ML HfS2/ZrTe2 / r2SCAN+rVV10 with HSE06 band edges (remark: this method failed a lab check: a barrier's change between two contacts, against spectra) / n-type Schottky barrier: 0.293 eV / p-type Schottky barrier: 1.76 eV